Calculated properties

## 2H-tin disulfide (P-3m1)
HSE06+D3 results
static ε_r: 13.4
measured: static permittivity 6.2 (along c, infrared reflectivity)

## pyrochlore yttrium dititanate
hybrid DFT (HSE06) results
static ε_r: 128.8

## B3 beryllium telluride
hybrid DFT (HSE06) results
static ε_r: 8.0

## sodium triniobate (P2_1/c)
hybrid DFT (HSE06) results
static ε_r: 28.4

## Mg14CdZnO16 (P4/mmm)
r2SCANh results
static ε_r: 11.4

## RbCuO2 (Cmcm)
DFT (r2SCAN) results
static ε_r: 6.2

## BaYInO4 (Pca21)
hybrid DFT (HSE06) results
static ε_r: 17.8

## InSiTe3 (P-31m)
r2SCAN+rVV10 results
static ε_r: 17.3